Simulation summary

monoclinic Ba2 Ca1 Mo1 O6 [C2/m, #12], fluorine substituting for oxygen (4-fold site), 1 in 18 by DFT-HSE06 (remark: doubtful: it includes the strain energy of another functional's geometry) → substitution energy -0.70 eV
tetragonal B2 C1 Ca1 Pt2 [I4/mmm, #139] by DFT (LDA) → DOS within ~0.4 eV of EF 0.172 states/eV per atom
IrCu3 [P63/mmc], neutral C interstitial, 24-atom cell, Cu-rich by DFT-HSE06 (remark: doubtful: it includes the strain energy of another functional's geometry) → energy of formation 0.43 eV
monoclinic Ba1 Ga2 Ge1 In1 [C2, #5] by DFT-HSE06 → computed band gap 0.00 eV
monoclinic Cd2 Mg1 S1 Te2 [Cm, #8], iodine substituting for tellurium (next to 2 Cd and 2 Mg), 1 in 12 by DFT-HSE06 (remark: doubtful: it includes the strain energy of another functional's geometry) → substitution energy 1.16 eV
monoclinic Ag1 Rh1 Te4 [P2/m, #10], antimony substituting for silver, 1 in 4 by DFT-r2SCAN → length of lattice vector a 5.362 Å, unit cell dimension b 4.074 Å, lattice constant c 7.436 Å, ⟨dNN⟩ (dopant site, 6-fold coordination) 2.968 Å, volume change per atom -0.246 %
D022 TiAl₃, cobalt substituting for aluminum (site 1 of 2), 1 in 27 by BEEF-vdW → DOS within ~0.4 eV of EF 0.574 states/eV per atom, spin polarization near EF -5.53 %, net magnetic moment of the simulation cell (spin only) 2.465 μ_B, highest spin moment of any atom 1.631 μ_B
Rb2PdCl3I [Amm2] by DFT-HSE06 → mean atomic volume 36.3 Å³/atom
hexagonal Ga1 In2 Mg6 [P6̄2m, #189] by PET-OMat-S (machine-learned potential) → single-crystal elastic constant C44 15.09 GPa, Hill-averaged Poisson ratio 0.310, vL (polycrystal) 4.253 km/s, S-wave velocity of the polycrystalline material 2.231 km/s, Debye temperature ΘD from the average sound velocity 264.4 K
tetragonal Al1 Pt2 Sb1 Ti2 [I4̄2d, #122] by DFT-PBEsol → E_form -0.87 eV/atom
tetragonal Cu1 Ir2 O6 [P4₂/mnm, #136], fluorine substituting for oxygen (site 1 of 2), 1 in 24 by SevenNet-0 (machine-learned potential) → substitution energy -0.98 eV
rhombohedral Be1 Cd3 S2 Te2 [R3m, #160], (112̄0)-oriented surface, 10.5 Å film by HSE12 → computed direct band gap 2.419 eV